Calculated properties

Q: What does HSE06 give for AlNi₄Ca₄ in C2/m, no. 12 (+1.5% (010) biaxial strain)?
A: The cell volume per atom is 21.1 Å3/atom.